DFT results

According to PBEsol on HSE06 geometries, the C_O–Ba_Hf center in monoclinic hafnia (space group P2₁/c, monoclinic) (q = +1, S = 1/2, 3-fold coordinated O site with a mean Hf–O distance of 2.08 Å, approximate C1 symmetry) (remark: this charge is never the stable one) has a N↑ − N↓ summed over all Ba atoms of 0.01 electrons, a N↑ − N↓ summed over all C atoms of 0.56 electrons, a N↑ − N↓ summed over all Hf atoms of 0.12 electrons and a N↑ − N↓ summed over all O atoms of 0.31 electrons.